Calculated properties

Q: What does r2SCAN+rVV10 give for Dy-substituted Pbca ZrO2 (antipolar orthorhombic), Dy/(all cations) = 6.25%, compensating O vacancy site fraction = 1.56% (σ = 0, single SQS configuration, Zr30Dy2O63)?
A: The mean net Bader charge of Dy is 2.19 e, the mean net Bader charge of Zr is 2.69 e and the mean net Bader charge of O is -1.35 e.

Task: estimate the r2SCAN+rVV10 result for dysprosium-doped tetragonal Hf0.5Zr0.5O2 (space group P42/nmc) with Dy on 12.5% of its cation sites and compensating vacancies on 3.12% of its O sites (σ = 0, single SQS configuration, Hf14Zr14Dy4O62) (remark: the tetragonal cell is distorted, and is tetragonal only on average; nearer to cubic than to tetragonal).
Answer: mean net Bader charge of Dy 2.21 e, mean net Bader charge of Hf 2.73 e, mean net Bader charge of Zr 2.70 e and mean net Bader charge of O -1.37 e

Task: estimate the r2SCAN+rVV10 result for Dy-substituted Pbca HfO2 (antipolar orthorhombic), Dy/(all cations) = 6.25%, compensating O vacancy site fraction = 1.56% (σ = 0, single SQS configuration, Hf30Dy2O63).
Answer: mean net Bader charge of Dy 2.21 e, mean net Bader charge of Hf 2.73 e and mean net Bader charge of O -1.37 e

Q: What does r2SCAN+rVV10 give for Dy-substituted Pbca ZrO2 (antipolar orthorhombic), Dy/(all cations) = 12.5%, compensating O vacancy site fraction = 3.12% (σ = 0, single SQS configuration, Zr28Dy4O62)?
A: The mean net Bader charge of Dy is 2.20 e, the mean net Bader charge of Zr is 2.68 e and the mean net Bader charge of O is -1.35 e.